Calculated properties

optB86b-vdW+SOC run on Al2CoCu (P4/mmm, no. 123) finished: magnetic moment = 0.10 μB/atom
DFT-r2SCAN run on FeNi3S4 (P-43m, no. 215), under biaxial strain of +2% in the (001) plane finished: magnetic moment = 0.04 μB/atom